Simulation summary

At the DFT-r2SCAN level, Sr<sub>2</sub>MgNiIn<sub>6</sub> [P-3m1, #164] shows an imaginary part of the interband dielectric function at 3 eV of 13 and an imaginary part of the interband dielectric function at 5 eV of 4.2.
According to r²SCAN+U, LiMnBO3 [P-6] has a net magnetization of 0.00 μB/atom.
At the DFT-r2SCAN level, ZnGa<sub>2</sub>Sn [Cmcm, #63] shows a formation energy from the elements of 0.15 eV/atom.
At the r²SCAN shifted to the HSE06 gap level, Cu<sub>2</sub>ScInO<sub>4</sub> [P-3m1, #164] shows an ordinary refractive index at 589 nm of 2.25 and a refractive index along the c axis at 589 nm of 2.06.
At the DFT-r2SCAN level, CrMnRuSn [F-43m] shows a Cr-3d N(E<sub>F</sub>) per eV per Cr atom of 0.49, a Mn-3d N(E<sub>F</sub>) per eV per Mn atom of 0.19, a Ru-4d N(E<sub>F</sub>) per eV per Ru atom of 0.54, a Sn-5s N(E<sub>F</sub>) per eV per Sn atom of 0.021 and a Sn-5p N(E<sub>F</sub>) per eV per Sn atom of 0.19.
According to DFT-r2SCAN, LaPt2GeSi [P4/nmm] has a reflectance (λ = 450 nm) of 47 %, a reflectance (λ = 550 nm) of 42 %, a reflectance (λ = 633 nm) of 53 % and a reflectance (λ = 650 nm) of 54 %.
At the DFT-r2SCAN level, Ti<sub>3</sub>NbIn<sub>2</sub> [P4/mmm, #123] shows a n(Ti 3d) per atom summed over filled states of 2.9, a centroid of the occupied Ti 3d PDOS (E<sub>F</sub> = 0) of -1.23 eV, a n(Nb 4d) per atom summed over filled states of 4.5, a centroid of the occupied Nb 4d PDOS (E<sub>F</sub> = 0) of -1.43 eV, a n(In 5s) per atom summed over filled states of 1.1 and a centroid of the occupied In 5s PDOS (E<sub>F</sub> = 0) of -6.11 eV.
At the DFT-r2SCAN level, Y<sub>4</sub>Mg<sub>3</sub>Pt<sub>2</sub> [P2/m, #10] shows a L* (CIELAB colour) of 77, a colour parameter a* of 0.00, a b* coordinate in CIELAB colour space of 4 and a C*<sub>ab</sub> of 4.
At the r²SCAN+rVV10 level, Rb<sub>4</sub>YNp<sub>3</sub>S<sub>8</sub> [R-3m, #166] shows a Bader partial charge averaged over Rb sites of 0.80 e, a Bader partial charge averaged over Y sites of 2.03 e, a Bader partial charge averaged over Np sites of 1.88 e and a Bader partial charge averaged over S sites of -1.36 e.
At the DFT-r2SCAN level, SrAu8Bi3 [P3m1] shows an ω<sub>p</sub> of 3.07 eV, a v<sub>F</sub>,rms of 6.37 ×10⁵ m/s, an interconnect figure of merit ρλ of 34.5 ×10⁻¹⁶ Ω m², a lowest free-carrier plasma energy of 2.60 eV, a highest plasma frequency ω<sub>p</sub> in any direction of 3.28 eV and a ρλ product along the best axis of 30.2 ×10⁻¹⁶ Ω m².
At the DFT-r2SCAN level, Y2Pd3ZnSi4 [P-4m2] shows a Bader partial charge averaged over Y sites of 1.76 e, a Bader partial charge averaged over Pd sites of -1.31 e, a Bader partial charge averaged over Zn sites of 0.07 e and a Bader partial charge averaged over Si sites of 0.08 e.
At the r²SCAN+rVV10 level, Cs<sub>3</sub>Ac<sub>2</sub>NpS<sub>6</sub> [C2/m, #12] shows an electron density-of-states effective mass of 1.2 m_0, a conduction band effective density of states N<sub>c</sub> at 300 K of 3.3e+19 per cm³, a splitting between the lowest CB and the next like-spin CB of 0.30 eV, an effective mass of a hole (m*<sub>h</sub>) of 42 m_0, a density-of-states mass m<sub>d</sub>* for holes of 16 m_0 and a N<sub>v</sub> at 300 K of 1.7e+21 per cm³.
At the DFT-r2SCAN level, L21 Fe<sub>2</sub>VAl shows an effective mass of electrons of 0.42 m_0.
According to DFT-r2SCAN, Cu<sub>5</sub>Sn [C2, #5] has a Bader partial charge averaged over Cu sites of -0.06 e and a Bader partial charge averaged over Sn sites of 0.29 e.
According to DFT-r2SCAN, BiTiBO<sub>5</sub> [C2/c, #15] has a calculated direct gap E<sub>g</sub>^dir of 2.38 eV and a calculated electronic band gap E<sub>g</sub> with SOC included of 2.26 eV.
According to r²SCAN+U, Sr<sub>2</sub>TaMoO<sub>6</sub> [P2<sub>1</sub>/c, #14] has a highest spin moment in any atom-centred sphere of 1.68 μB, an avg. spin splitting (VBM − 1 eV to VBM) of 0.009 eV, a mean spin splitting ⟨ΔE<sub>s</sub>⟩ of the empty bands (lowest 1 eV) of 0.017 eV and a total energy of the lowest non-AM ordering minus that of the lowest AM ordering of 0.4 meV per magnetic atom.